Computed values

## Co3NiSiPb (space group P3m1), -1.5% uniaxial strain along [0001], other dimensions held
DFT-PBEsol results
mean nearest-neighbour (NN) spacing: 2.340 Å
shortest bond length from Pb to its first coordination sphere: 2.600 Å
longest Pb–neighbour distance in the first coordination sphere: 3.152 Å

## Hg2PBr (space group P3m1), on the lattice of Hg2AsBr
DFT-PBE results
mean nearest-neighbour (NN) spacing: 2.790 Å
average P-site bond length (6 nearest neighbors): 2.785 Å

## Sc3GaN4 (space group R-3m), on the lattice of Sc3InN4
DFT-PBEsol results
mean nearest-neighbour (NN) spacing: 2.249 Å
average Ga-site bond length (6 nearest neighbors): 2.216 Å

## MoWS<sub>2</sub>Te<sub>2</sub> (space group P-6m2, no. 187), (10-10) plane strained biaxially by +1%, remaining dimensions unchanged
rev-vdW-DF2 results
mean nearest-neighbour (NN) spacing: 2.583 Å
shortest bond length from W to its first coordination sphere: 2.714 Å
longest W–neighbour distance in the first coordination sphere: 2.719 Å

## MoZrS<sub>4</sub> (space group P-6m2, no. 187), constrained to the TiMoS<sub>4</sub> lattice
PBE+D3(BJ) results
mean nearest-neighbour (NN) spacing: 2.452 Å
average Zr-site bond length (6 nearest neighbors): 2.493 Å

## TiZrN<sub>2</sub> (space group P4/mmm, no. 123), (001) plane strained biaxially by -2.4%, remaining dimensions unchanged
DFT-PBEsol results
mean nearest-neighbour (NN) spacing: 2.153 Å
shortest bond length from Zr to its first coordination sphere: 2.153 Å
longest Zr–neighbour distance in the first coordination sphere: 2.200 Å

## ReSc<sub>2</sub>O<sub>5</sub> (space group P4/n, no. 85), constrained to the Y<sub>2</sub>ReO<sub>5</sub> lattice
DFT-PBEsol results
mean nearest-neighbour (NN) spacing: 1.994 Å
average Sc-site bond length (8 nearest neighbors): 2.395 Å

## PbB2GeO6 (space group R-3), -1.5% biaxial strain in the (0001) plane, other dimensions held
DFT-PBE results
mean nearest-neighbour (NN) spacing: 1.549 Å
shortest bond length from B to its first coordination sphere: 1.380 Å
longest B–neighbour distance in the first coordination sphere: 1.380 Å

## monoclinic AlGaIn2N4 (space group Pm), +1.8% [001]/[010] shear strain
DFT-PBE results
mean nearest-neighbour (NN) spacing: 1.989 Å
shortest bond length from N to its first coordination sphere: 1.900 Å
longest N–neighbour distance in the first coordination sphere: 2.206 Å

## In2PSb (space group Pmn21), on the lattice of In2AsSb
DFT-PBE results
mean nearest-neighbour (NN) spacing: 2.693 Å
average P-site bond length (4 nearest neighbors): 2.670 Å

## Sn<sub>4</sub>Au<sub>2</sub>NiCo (space group C2/m, no. 12), (001) plane strained biaxially by -4.5%, remaining dimensions unchanged
DFT (r2SCAN) results
mean nearest-neighbour (NN) spacing: 2.527 Å
shortest bond length from Co to its first coordination sphere: 2.513 Å
longest Co–neighbour distance in the first coordination sphere: 2.583 Å

## WSnAl<sub>2</sub>O<sub>8</sub> (space group Cm, no. 8), [100], [010] shear strain component = +2.25%
DFT-PBE results
mean nearest-neighbour (NN) spacing: 1.852 Å
shortest bond length from O to its first coordination sphere: 1.721 Å
longest O–neighbour distance in the first coordination sphere: 2.149 Å